Calculations on ZrOsAs (P-62m, hexagonal) with rev-vdW-DF2 (remark: doubtful: it includes the strain energy of another functional's geometry) yield a ΔE<sub>f</sub> of -0.56 eV/atom.
Calculations on K<sub>2</sub>MnI<sub>5</sub>Cl (I4mm, tetragonal) with DFT-HSE06 yield a magnetic moment per atom of 0.33 μ_B/atom.
Calculations on a neutral missing platinum atom (site 2 of 3) in Y<sub>2</sub>Pt<sub>4</sub>CuGe<sub>3</sub> (P-4m2, tetragonal) (supercell size: 30 atoms, reference: pure elements) with DFT-HSE06 (remark: doubtful: it includes the strain energy of another functional's geometry) yield a formation enthalpy of 1.38 eV.
With DFT-r2SCAN, we obtain for a (110)-oriented V<sub>2</sub>CoPd surface (P4/mmm, tetragonal) (3.7 Å slab) a N(E) within ~0.2 eV of E<sub>F</sub> of 1.404 states/eV per atom.